Relaxed structures from a DFT study of these cases:
- rock-salt SrO with 4 Mg for Sr in 16 formula units; one quasi-random cell, stress-free
- rock-salt MgO; stress-free

They can include metastable forms, forms that only their symmetry keeps from distorting, and reference structures, such as a clean host or a free molecule. Many lattices were held, and may come from another functional. Learned potentials proposed many of the starting structures, and made any amorphous part.

A crystal, started in the rock salt structure (4 Mg, 16 O and 12 Sr atoms), relaxed in r2SCAN+rVV10 with the lattice free:
32
Lattice="5.0312 4.9907 4.9454 5.0612 4.9453 -4.9301 -5.0269 4.9409 -4.9" pbc="T T T"
O 0.08 9.789 -7.527
O 2.289 7.568 -7.395
Mg 2.101 9.647 -7.448
O 2.485 9.89 -5.47
O -0.035 7.425 -5.098
O 2.792 4.929 -4.855
Sr -0.113 4.964 -4.912
Sr 2.494 7.469 -4.862
O 4.987 7.474 -4.866
Sr 0.073 9.865 -4.909
Sr 4.922 9.951 -4.869
Sr 2.509 12.268 -4.854
O -2.773 4.913 -4.749
Mg 4.949 14.666 -4.723
O 4.99 12.53 -4.648
O 0.236 4.978 -2.465
Sr -0.12 2.478 -2.374
Sr 2.631 4.644 -2.447
Sr -0.058 7.421 -2.371
Sr 4.996 7.492 -2.448
O 7.528 7.503 -2.442
O 2.463 8.007 -2.408
Sr 7.611 9.955 -2.372
O 5.182 10.165 -2.403
O 2.411 11.987 -2.364
Mg 5.213 12.24 -2.425
O 0.083 9.908 -2.099
Mg 2.096 9.972 -1.936
O 2.57 4.969 0.007
Sr 2.42 7.443 0.029
Sr 2.427 2.424 0.07
O 4.976 7.443 0.055

A crystal, started in the rock salt structure (4 Mg, 16 O and 12 Sr atoms), relaxed in LDA with the lattice free:
32
Lattice="4.94 4.9137 4.9025 4.9567 4.8716 -4.877 -4.9471 4.8788 -4.8604" pbc="T T T"
Mg 2.07 9.522 -7.362
O 0.055 9.646 -7.445
O 2.236 7.453 -7.317
O 2.424 9.752 -5.387
O -0.055 7.318 -5.02
Sr -0.12 4.891 -4.854
Sr 0.045 9.727 -4.851
O 2.707 4.862 -4.817
O 4.883 7.324 -4.815
Sr 2.423 7.356 -4.818
Sr 4.816 9.795 -4.814
Sr 2.445 12.109 -4.809
O -2.73 4.852 -4.724
Mg 4.86 14.495 -4.685
O 4.878 12.349 -4.622
Sr -0.114 2.438 -2.353
Sr 2.566 4.61 -2.423
O 0.194 4.899 -2.436
Sr 4.888 7.365 -2.413
O 7.373 7.389 -2.41
O 2.414 7.85 -2.384
O 5.023 9.997 -2.371
Mg 5.029 12.079 -2.398
Sr -0.065 7.32 -2.342
Sr 7.438 9.814 -2.344
O 2.424 11.863 -2.343
O 0.09 9.781 -2.132
Mg 2.11 9.83 -1.954
O 2.494 4.895 0.011
Sr 2.361 7.34 0.04
Sr 2.387 2.388 0.074
O 4.879 7.332 0.065

A crystal, started in the rock salt structure (4 Mg, 16 O and 12 Sr atoms), loosely relaxed in PBEsol with the lattice free:
32
Lattice="4.9645 4.8659 5.0505 4.972 4.8466 -5.0388 -5.0045 4.8864 -5.0312" pbc="T T T"
Mg 2.089 9.667 -7.894
O 2.278 7.532 -7.593
O 0.071 9.556 -7.589
O 2.423 11.788 -7.553
Sr -2.489 7.252 -5.085
Sr 2.45 7.35 -5.079
Sr 2.491 12.147 -5.061
Sr -0.079 4.908 -5.032
Sr 0.035 9.709 -5.028
O -2.756 4.879 -4.89
O -0.022 7.312 -4.938
O 4.939 12.345 -4.878
O 2.48 9.746 -4.672
Mg 4.927 12.266 -2.755
Mg 2.74 9.804 -2.686
Sr 2.597 4.825 -2.595
Sr 4.981 7.249 -2.573
O 0.152 4.844 -2.497
Sr -0.013 7.33 -2.482
O 2.536 7.54 -2.506
Sr 7.39 9.832 -2.488
O 4.854 9.894 -2.53
O 2.689 12.003 -2.521
Mg 0.079 9.759 -0.165
O -0.01 2.249 -0.018
Sr -0.051 4.895 -0.041
O 2.468 4.865 0.049
O 4.958 7.293 0.002
Sr 2.435 7.374 -0.037
O 7.446 9.731 -0.007
Sr 5.005 7.277 2.525
O 4.889 4.869 2.774

A crystal, started in the rock salt structure (4 Mg, 16 O and 12 Sr atoms), loosely relaxed in PBEsol with the lattice free:
32
Lattice="4.9711 4.8551 5.0361 4.9781 4.8498 -5.0381 -5.0145 4.8931 -5.031" pbc="T T T"
Mg 2.045 9.663 -7.914
O 2.294 7.546 -7.603
O 0.05 9.561 -7.564
Mg -0.078 7.373 -7.448
O -0.044 7.32 -5.27
Sr -2.556 7.26 -5.103
Sr 2.47 7.36 -5.103
Sr 2.501 12.162 -5.08
Sr -0.104 4.894 -5.046
Sr 0.016 9.745 -5.025
O -2.787 4.884 -4.913
O 2.467 9.755 -4.702
Mg 2.721 9.808 -2.716
Sr 2.599 4.825 -2.615
O -2.565 6.956 -2.564
Sr 4.969 7.248 -2.6
Sr -0.033 7.339 -2.57
O 2.513 7.55 -2.551
O 0.153 4.874 -2.538
Sr 7.375 9.833 -2.514
O 4.836 9.907 -2.549
O 2.659 11.998 -2.538
Mg 0.075 9.703 -0.26
O -0.03 2.249 -0.062
Sr -0.069 4.957 -0.068
O 4.945 7.299 -0.056
Sr 2.392 7.37 -0.062
O -0.052 7.532 -0.077
O 2.449 4.861 0.032
O 7.416 9.732 -0.039
Sr 4.983 7.293 2.489
O 4.877 4.874 2.677

A crystal, started in the rock salt structure (4 Mg, 16 O and 12 Sr atoms), loosely relaxed in PBEsol with the lattice free:
32
Lattice="5.0045 4.8869 5.0418 4.9715 4.8577 -4.9797 -5.0219 4.8749 -5.0127" pbc="T T T"
Mg 2.068 9.659 -7.844
O 0.056 9.549 -7.598
O 2.411 7.586 -7.498
O 2.405 11.757 -7.46
Sr 0.029 9.713 -5.056
Sr -0.139 4.917 -5.024
O 4.946 7.171 -4.959
Sr -2.546 7.256 -5.034
Sr 2.435 7.363 -4.997
Sr 2.468 12.14 -4.961
O -2.759 4.865 -4.912
O -0.049 7.314 -4.924
Sr 4.886 9.766 -4.936
O 4.927 12.309 -4.784
O 2.436 9.744 -4.548
Mg 4.834 12.17 -2.658
Sr -0.001 2.469 -2.478
Sr 2.601 4.848 -2.539
O 0.193 4.875 -2.482
Sr 4.973 7.342 -2.506
Mg 2.266 9.746 -2.526
Sr -0.06 7.3 -2.442
O 2.497 7.532 -2.438
O 5.082 9.986 -2.447
O 2.676 12.025 -2.447
O 0.149 9.768 -2.237
O 4.971 7.329 0.032
Sr 2.413 7.369 0.014
Mg -0.009 9.744 -0.04
O 7.721 9.751 0.023
O 2.517 4.871 0.081
Sr 2.532 5.041 2.556

A crystal, started in the rock salt structure (4 Mg, 16 O and 12 Sr atoms), loosely relaxed in PBEsol with the lattice free:
32
Lattice="4.9749 4.9781 4.9682 4.9823 4.9452 -4.9429 -4.9899 4.9603 -4.9356" pbc="T T T"
O 0.08 9.848 -7.592
Mg 2.092 9.622 -7.463
O 2.367 7.584 -7.449
O 2.45 9.923 -5.485
O -0.039 7.433 -5.144
Sr 0.053 9.894 -4.962
O -2.746 4.944 -4.865
Sr -0.108 4.976 -4.938
O 2.783 4.957 -4.92
Sr 2.469 7.488 -4.938
O 4.948 7.502 -4.927
Sr 4.874 9.965 -4.934
Sr 2.479 12.323 -4.943
O 4.927 12.546 -4.744
Mg 4.932 14.687 -4.74
Sr 2.613 4.769 -2.491
O 0.22 5.002 -2.518
Sr 4.958 7.503 -2.487
Sr -0.038 2.492 -2.422
Sr -0.031 7.467 -2.42
O 2.469 7.936 -2.449
O 5.037 10.129 -2.433
O 2.62 12.085 -2.416
Mg 4.862 12.19 -2.422
O 0.162 9.963 -2.321
Mg 2.193 9.965 -2.048
O 2.528 4.986 -0.03
Sr 2.403 7.464 0.028
O 4.954 7.462 0.029
Sr 2.428 2.438 0.058
O 2.488 2.628 2.467
Sr 2.525 5.058 2.532

A crystal, started in the rock salt structure (4 Mg, 16 O and 12 Sr atoms), loosely relaxed in PBEsol with the lattice free:
32
Lattice="4.8634 5.022 5.0413 4.8477 4.9811 -4.9851 -4.9129 5.0308 -5.0006" pbc="T T T"
O 2.174 7.6 -7.515
O 0.181 9.856 -7.515
Mg -0.004 7.463 -7.348
O -0.032 7.512 -5.173
Sr -2.512 7.466 -4.961
Sr 2.429 7.537 -4.951
Sr 0.042 10.004 -4.982
Sr 4.749 10.085 -4.961
Sr 2.426 12.504 -4.983
O -2.681 4.976 -4.914
O 2.376 10.024 -4.504
Mg -2.623 4.685 -2.855
Sr -0.032 2.499 -2.454
Sr 2.638 4.866 -2.538
O -0.521 4.984 -2.525
O 2.396 7.273 -2.485
Sr -0.045 7.527 -2.508
Sr 4.858 7.451 -2.53
O 7.26 7.65 -2.468
Mg 2.433 10.342 -2.523
Sr 7.259 10.073 -2.426
O 4.646 10.265 -2.406
O 2.534 12.425 -2.427
O 0.158 10.072 -2.242
Mg 0.056 9.798 -0.124
O -0.001 2.638 -0.011
O 2.444 5.002 0.035
Sr 2.372 7.508 -0.047
O 4.858 7.538 0.04
O -0.028 7.714 0.003
Sr 4.75 10.036 0.035
O 7.519 10.004 0.053

A crystal, started in the rock salt structure (4 Mg, 16 O and 12 Sr atoms), relaxed in PBEsol with the lattice free:
32
Lattice="5.0096 4.977 4.9452 5.0313 4.9379 -4.9278 -5.0094 4.9377 -4.9062" pbc="T T T"
O 0.129 9.738 -7.536
O 2.344 7.512 -7.405
Mg 2.163 9.6 -7.449
O 2.528 9.84 -5.456
O 0.023 7.373 -5.083
Sr 2.539 7.42 -4.881
O 5.025 7.427 -4.881
Sr 0.118 9.813 -4.929
Sr 4.962 9.893 -4.887
Sr 2.553 12.218 -4.877
O -2.693 4.874 -4.78
Sr -2.527 7.318 -4.846
O 5.024 12.463 -4.687
Mg 4.991 14.612 -4.744
Sr 2.669 4.625 -2.464
O 0.279 4.928 -2.481
Sr 5.032 7.436 -2.461
Sr -0.042 2.432 -2.39
Sr 0.008 7.374 -2.39
O 2.518 7.92 -2.422
O 5.192 10.092 -2.415
O 2.498 11.966 -2.384
Mg 5.206 12.181 -2.438
O 0.151 9.862 -2.164
Mg 2.183 9.914 -1.983
O 2.611 4.923 -0.01
Sr 2.471 7.396 0.021
O 5.019 7.392 0.041
Sr 4.959 9.895 0.025
O 7.837 9.865 0.071
O 2.52 2.52 2.474
Sr 2.592 4.961 2.541
